DFT results

compound	space group	system	theory	surface energy γ [J m⁻²]
PdPt7S8	P-4	(121) surface	r2SCAN	1.05
K3 O4 V1(010) surface	#62	-	r2SCAN+U	0.37
Al1 S1 Se2 Y1(121) surface	#62	-	r2SCAN+rVV10	0.73
Bi2 S2 Te1(0001) surface	#166	-	r2SCAN	0.03